[PBEsol] Co in P6_3/mmc, #194, brittle cleavage along a (0001) sheet of Cr solutes occupying Co lattice sites, 4.78 Cr atoms/nm² (1 per 4 primitive surface cells), charge-neutral supercell, cleaved between atomic layers 1.98 Å apart: traction at a rigid opening displacement of 2.2 Å = 6.59 GPa
[HSE06-D3(BJ)//r2SCAN+rVV10] GaN(0001), with three Cl for every four top Ga atoms, reaction Ga* + Cl* + CH3COOH(g) → Ga(CH3COO)* + HCl(g) at a top Ga atom (originally bonded to 3 N and 2 Cl), 1.05 nm² cell (remark: not checked against measurements; the polar slab has an unscreened field): ΔE_uptake of the ligand = -0.73 eV
[r2SCAN-D4/SMD//B3LYP-D4] reaction of H2PO4⁻(aq) with the low-k SiOCH model cluster Si(OSiH3)(CH3)2-OSiH3 that cleaves the Si–O bond, extra explicit waters: 3, etchant: 1 M, mechanism: associative (remark: this method missed its lab check): effective activation Gibbs energy at 25 °C (maximum rise above the lowest preceding minimum, reactants included) = 79.8 kJ mol⁻¹, log10 of the pseudo-first-order Eyring rate constant per bond in s⁻¹ at 25 °C and 1 mol/L etchant = -1.2
[RPBE at r2SCAN's lattice] 4H-SiC in P63mc, Mg on Si's site next to P on Si's site, 4H polytype, charge -1, C1 symmetry, local vibrational mode: the highest of 2, mostly of atoms other than the defect's P (remark: may lie within the host's longitudinal optical band): harmonic vibrational wavenumber = 959 cm-1
[r2SCAN] amorphous ternary oxide containing indium and gallium in a mole ratio of 3 to 1, O atom (bonded to 4 In; 2.95 Å from the defect) at an O vacancy (charge +2; the missing O was bonded to 2 In and 1 Ga; nearest metals Ga at 2.1 Å, In at 2.5 Å, In at 2.7 Å, In at 3.1 Å and In at 3.2 Å) (remark: such values missed their lab check; a learned potential made the glass; the sign means little, as η is near 1): C_Q(¹⁷O) = -5.03 MHz, asymmetry η_Q of the quadrupole coupling tensor = 0.97
[HSE06 on r2SCAN geometries] amorphous ternary oxide containing gallium and zinc in a mole ratio of 2 to 1, O atom (bonded to 2 Ga and 1 Zn; 3.10 Å from the defect) at an O vacancy holding one H (charge +1; as H on metal; the missing O was bonded to 2 Ga and 2 Zn; nearest metals Ga at 2.2 Å, Zn at 2.4 Å, Ga at 2.4 Å, Zn at 2.6 Å and Ga at 3.5 Å) (remark: such values missed their lab check; a learned potential made the glass): C_Q(¹⁷O) = 4.93 MHz
[ωB97M-V/SMD//B3LYP-D4] Si–O bond cleavage in SiF3-OSi(OH)3 (a cluster model of SiO2) by H2O2 in aqueous solution with the reagent's O–O bond left intact, extra explicit waters: 3, etchant: 1 M, mechanism: associative (remark: this method missed its lab check): electronic energy ΔE of the prereaction complex referenced to the free reactants = -50.4 kJ mol⁻¹, relative electronic energy of TS1 (Si–O formation and H transfer, separated reactants set to zero) = -39.1 kJ mol⁻¹, electronic energy of INT1 (adduct) relative to the isolated reactants = -48.5 kJ mol⁻¹, electronic energy at the second saddle point (forming Si···O bond) with the separated reactants taken as zero = -17.2 kJ mol⁻¹, electronic energy of the addition intermediate Int2 relative to the separated-reactant asymptote = -34.4 kJ mol⁻¹, electronic energy of TS3 (H transfer) relative to the separated reactants = -19.1 kJ mol⁻¹
[r2SCAN ΔSCF on r2SCAN+rVV10 geometries] uncovered (111) face of palladium, surface Pd atom (bonded to 9 Pd, and to O of the adsorbate; level with the adsorbate-free surface's top heavy atom; one of 3 alike) beside reacted H2O2 (split into 2 × OH (on Pd)), adsorbate coverage of 0.95 per nm² (remark: other products may be lower): Pd 3d5/2 core-level binding energy (CLBE, Fermi-level reference, aligned to one measured peak) = 335.31 eV, XPS chemical shift of Pd 3d5/2 from the substrate component = 0.22 eV, initial-state Pd 3d5/2 chemical shift referenced to the substrate signal = 0.21 eV, Pd 3d5/2 XPS shift due to final-state effects, measured from the substrate's own peak = 0.01 eV
[HSE06 ΔSCF on r2SCAN+rVV10 geometries] Si0.5Ge0.5(100), with OH on each dimer's Si and H on its Ge, on alternate sides of the row, N atom (bonded to 2 C and Hf; one of 3 alike) of intact adsorbed Hf(NMe2)4, coverage 0.82 per nm² (remark: not checked against measurements; one random arrangement of the alloy; at best metastable, as a reacted form is lower): N 1s core-electron binding energy shift (ΔCEBE) relative to N coordinated by 2 C and one Hf in the free TDMAH molecule = -0.61 eV
[HSE06] Ga dangling bond (backed by three N) with added NH2 near the interface of Al2SiO5 on GaN(0001), distance from interface 1 0.8 Å, within GaN, (0001) Ga-face in contact with Al2SiO5 (remark: one site in one model; its depth differs with its charge; this method missed its lab check): isotropic part of the 14N hyperfine tensor at the atom with the largest spin, charge state +1 = 46.9 MHz
[HSE06] monoclinic HfO2 in P2_1/c, #14, Sn_Hf-Sn_Hf associate, charge -1, spin 1/2, about C1 symmetry, nucleus: O with 2 Hf at 2.02 to 2.10 Å and 1 Sn at 2.09 Å, 2.09 Å from the atom with the most spin (remark: this charge is never the stable one): principal component of A(¹⁷O) with the smallest absolute value = -57.4 MHz, intermediate-magnitude principal value of the ¹⁷O hyperfine tensor = -57.9 MHz, largest-magnitude principal value of the ¹⁷O hyperfine tensor = -84.7 MHz, core-polarisation term of the isotropic ¹⁷O HFCC = 6.39 MHz
[r2SCAN+rVV10//rev-vdW-DF2] the reaction Si3H8* → SiH3SiH2SiH2* + H* on Ni-terminated δ-Ni2Si(100) (axes b < a < c) precovered with 5.7 CO per nm², 1.05 nm² cell (remark: the same calculation in rev-vdW-DF2 missed its lab check on clean surfaces' barriers; the layer rearranges into a higher form than its reference, and a lower one may exist; it may split as it lands): E_TS − E_IS, with the adsorbed reactant as initial state = 0.04 eV
[HSE06 on r2SCAN geometries] amorphous In-Zn oxide (In:Zn = 1:1), O atom (bonded to 2 In and 2 Zn; 3.76 Å from the defect) at an O vacancy (charge +2; the missing O was bonded to 1 In and 2 Zn; nearest metals Zn at 2.0 Å, Zn at 2.1 Å, In at 2.2 Å, Zn at 3.4 Å and Zn at 3.6 Å) (remark: such values missed their lab check; a learned potential made the glass): C_Q(¹⁷O) = 2.55 MHz
[r2SCAN+rVV10] α-cristobalite SiO2(101) with 4.9 single silanols per nm², band of the Hf-O stretch of OH bonded to Hf (mixed with the bend of OH bonded to Hf; the 2nd highest in wavenumber of 3 such; one mode per cell) at the reacting site before the step Hf-O-H* + GaMe3 → Hf-O-GaMe2* + CH4 (earlier: HfCl4 binds at O-H and loses Cl as HCl, then H2O replaces the grafted group's Cl with OH, releasing HCl (three times)), 1.6 nm² cell (remark: not checked against measurements; less sure, as it couples to atoms that were held): surface-normal component of the infrared intensity per cell = 1.0 km/mol
[transition-state theory on rev-vdW-DF2//r2SCAN+rVV10] (-111) surface of β-ZrF4, ligand transfer F* + Zn(C2H5)2 → C2H5* + ZnF(C2H5), which hands C2H5 to a top Zr atom (originally bonded to 6 F), A = 1.80 nm² per surface cell (remark: r2SCAN+rVV10 missed its lab check on barriers; a lower path may exist; the products lie above the transition state): log10 of the first-order rate constant in s⁻¹ for reaction of the adsorbed reactant at 150 °C = 4.8, log10 of the first-order rate constant in s⁻¹ for reaction of the adsorbed reactant at 250 °C = 5.9, log10 of the first-order rate constant in s⁻¹ for reaction of the adsorbed reactant at 350 °C = 6.7
[rev-vdW-DF2] H2O on Cp-precovered Rh(211) (1.7 Cp/nm²), lateral cell area: 1.78 nm² (remark: the search may have missed a lower arrangement of the layer): total net Bader charge summed over the adsorbate atoms = 0.01 e, change in surface work function after adsorption = 0.01 eV, top harmonic vibrational frequency of the adsorbed species = 3511 cm-1
[PBEsol on HSE06 geometries] zinc-blende InP in F-43m, In on P's site, charge 0, spin 1, about C3v symmetry, nucleus: In with 4 P at 2.55 to 2.56 Å, 6.48 Å from the atom with the most spin, mean of 6 alike: spin-up minus spin-down electron count in the atom's Voronoi cell = 0.015 electrons
[r2SCAN on HSE06 geometries] monoclinic ZrO2, Ga_Zr-Ge_Zr associate, charge 0, spin 1/2, about C1 symmetry, nucleus: Zr with 7 O at 2.02 to 2.37 Å, 2.37 Å from the atom with the most spin (remark: a lower, rearranged state exists; the sign means little, as η is near 1): quadrupole interaction constant eQV_zz/h for zirconium-91 = -47.8 MHz
[rev-vdW-DF2] single F-for-S substitution in a freestanding 2H-WS2 monolayer strained in plane to ε_xx = ε_yy = +4% (remark: not checked against measurements): neutral formation energy from F2 gas and α-S = 0.04 eV
[HSE06] α-Al2O3 in R-3c, C on O's site next to Ge on Al's site, charge 0, spin 1/2, about C1 symmetry, nucleus: O with 1 Ge at 1.89 Å and 3 Al at 1.89 to 1.97 Å, 2.92 Å from the atom with the most spin: isotropic ¹⁷O hyperfine constant A_iso = -9.21 MHz, ¹⁷O anisotropic HFCC A_aniso (A∥ = A_iso + 2A_aniso) = -2.92 MHz, ¹⁷O NQCC = -3.55 MHz, asymmetry of the EFG tensor = 0.79, spin-up minus spin-down electron count in the atom's Voronoi cell = 0.016 electrons, atomic s spin population ρ_s (PAW sphere) = 0.001 electrons
[r2SCAN on rescaled PBEsol geometries] Ni in Fm-3m, #225, unsupported (100) film with a thickness of 0.69 nm, made, thickness of 4 atomic planes: electronic density of states at the Fermi energy, N(E_F) = 1.33 states/(eV atom)
[harmonic transition-state theory on RPBE//rev-vdW-DF2] reaction Ni(CH2CHCH2)(Cp)* → Ni(CH2CHCH)(Cp)* + H* on Al/Ni-terminated NiAl(110) precovered with 22.4 Ni per nm², lateral cell area: 0.94 nm² (remark: the surface itself rearranges; may include the slab's own magnetism; the program warned about an electronic state; an adsorbate's ring lies on the surface, and has nearly left its metal; an adsorbed state may be short-lived; the layer rearranges into a higher form than its reference, and a lower one may exist; only an estimate, as no saddle converged; may be too fast, as any rise to the separated fragments isn't counted): log10 of the forward rate coefficient in s⁻¹ at 200 °C = 6.3, log10 of the forward rate coefficient in s⁻¹ at 300 °C = 7.4, log10 of the forward rate coefficient in s⁻¹ at 400 °C = 8.2
[r2SCAN ΔSCF] amorphous In-Zn oxide (In:Zn = 2:1), O atom (neighbours Zn at 1.99 Å (which has 4 O), In at 2.09 Å (6 O), In at 2.11 Å (4 O), In at 2.22 Å (6 O); 3.51 Å from the defect) at an O vacancy (charge 0; the missing O was bonded to 3 In; nearest metals In at 1.7 Å, In at 2.1 Å, In at 3.4 Å, In at 3.6 Å and In at 3.8 Å) (remark: not checked against measurements; a learned potential made the glass; it may ionize in a larger cell): O 1s core-level binding energy shift relative to the O average in the defect-free film = -0.20 eV
[PBEsol on HSE06 geometries] zinc-blende GaAs in F-43m, Sn on Ga's site next to a vacancy of Ga, charge -1, spin 1/2, about C1 symmetry, nucleus: As with 3 Ga at 2.42 to 2.45 Å, 3.66 Å from the atom with the most spin (remark: probably depends on the cell's size; sensitive to the k-mesh; the isotropic part lacks core polarization; in a test radical the isotropic part was over 25% off the all-electron value): A_iso(⁷⁵As) = 63.0 MHz, ⁷⁵As anisotropic hyperfine constant b (A∥ = a + 2b) = 14.2 MHz
[ωB97X-D3(BJ)] gas-phase abstraction Rh(EtCp)(chd) + F → Rh(cyclo[C(CHCH3)CHCHCHCH])(chd) + HF, chd: 1,3-cyclohexadiene: entropy change from separated reactants to the transition state on the doublet potential energy surface at 298 K and 1 bar = -127.2 J/(mol K), zero-point vibrational energy contribution to the enthalpy of activation from separated reactants along the doublet path = -12.7 kJ mol⁻¹
[LAK on r2SCAN geometries] amorphous In-Ga-Zn-O (In:Ga:Zn = 2:1:3), O atom (bonded to 3 In and 1 Zn; 1.61 Å from the defect) at interstitial H (charge -1; as a hydroxyl; nearest metals In at 2.3 Å, In at 2.5 Å, Zn at 2.5 Å, Zn at 2.6 Å and Zn at 2.7 Å) (remark: such values missed their lab check; a learned potential made the glass; metals trap two of the electrons, and in HSE06 such forms are almost never as stable as charge +1; the sign means little, as η is near 1): C_Q(¹⁷O) = -2.44 MHz
[transition-state theory on r2SCAN+rVV10] a-TiO2, reaction Ti-O + CH3OH → Ti-OCH3 + H-O of one molecule with one Ti-O bond, single site chosen for a low-energy product: bond length 1.93 Å, Ti under attack with 5 O neighbors, departing O with 2 Ti neighbors and a bond angle of 155° (remark: not checked against measurements; a learned potential made the glass; other bonds change too; the search is unsure in glasses with a metal; the attacked bond doesn't fully break; no tunnelling or back reaction): log10 rate coefficient (s⁻¹, molecule already at the bond, 400 °C) = 3.6, log10 rate coefficient (s⁻¹, molecule already at the bond, 900 °C) = 7.6
[r2SCAN] amorphous In-Ga-Zn-O (In:Ga:Zn = 2:1:2), Zn atom (bonded to 4 O; 3.61 Å from the defect) at interstitial H (charge -1; as H on metal; nearest metals Ga at 1.6 Å, Ga at 1.9 Å, Zn at 3.1 Å, In at 3.1 Å and Ga at 3.4 Å) (remark: not checked against measurements; a learned potential made the glass; usually not the lowest form at this charge; includes a lasting rearrangement of the glass; without the cell's charged background, about 0.2 eV higher per unit of positive charge; with the core hole its sign may differ): initial-state chemical shift of the Zn 1s binding energy from its mean in the defect-free film = 0.78 eV, initial-state chemical shift of the Zn 1s XPS binding energy from the same atom's defect-free value = 0.58 eV
[binary-encounter-Bethe (BEB) theory on G0W0 levels//ωB97X-D3(BJ)] gaseous MoMeF, name: fluoro(methyl)molybdenum (remark: not checked against measurements): ⟨σ_ion v⟩ for Maxwellian electrons at kT_e = 2 eV = 5.5e-16 m³/s, ⟨σ_ion v⟩ for Maxwellian electrons at kT_e = 3 eV = 3.5e-15 m³/s, ⟨σ_ion v⟩ for Maxwellian electrons at kT_e = 5 eV = 1.8e-14 m³/s, ⟨σ_ion v⟩ for Maxwellian electrons at kT_e = 10 eV = 8.2e-14 m³/s
[r2SCAN with a full core hole] amorphous ternary oxide containing gallium and zinc in a mole ratio of 1 to 1, O atom (neighbours Ga at 1.83 Å (which has 4 O), Ga at 1.86 Å (4 O), Zn at 1.91 Å (4 O)), quenched sample no. 7, free of defects, convolved with a 1 eV broadening function, energies calibrated on the observed peak of ZnO (remark: not checked against measurements; a learned potential made the glass): O K-edge σ_abs at peak 1 of 2 = 1.33 Mb, oxygen K-edge photoabsorption cross section at peak 2 of 2 = 0.46 Mb
[HSE06 ΔSCF on r2SCAN+rVV10 geometries] amorphous InGaZnO4 bearing 6.9 OH groups per square nanometer, C atom (in C8H20N2OTa; bonded to 2 H, N and C; one of 2 alike) of the adsorbed product of the step O-Ta(NtBu)(NEt2)2* + H2O → O-Ta(NtBu)(NEt2)(OH)* + HNEt2 (earlier: Ta(NtBu)(NEt2)3 binds at O-H and loses NEt2 as HNEt2), adsorbate coverage of 0.86 per nm² (remark: not checked against measurements; one small patch, and a learned potential made the glass; the surface is metastable, as it has a lower form; the product may have lower forms): core-level C 1s binding-energy shift (relative to C bonded to 2 H, N and C in gaseous Ta(NtBu)(NEt2)3, a mean over 6 such atoms) = -1.12 eV
[transition-state theory with Eckart tunneling on ωB97M-V//ωB97X-D3(BJ)] gas-phase oxidative addition of CH4 to IrH(CO)3 to form IrH2(CH3)(CO)3 (remark: this method missed its lab check on rates; may be far slower at low pressure): log10 of the ratio of reaction rate to collision rate at 100 °C in the high-pressure limit = -16.5, log10 of the ratio of reaction rate to collision rate at 200 °C in the high-pressure limit = -13.9, log10 of the ratio of reaction rate to collision rate at 300 °C in the high-pressure limit = -12.1, log10 of the ratio of reaction rate to collision rate at 400 °C in the high-pressure limit = -10.8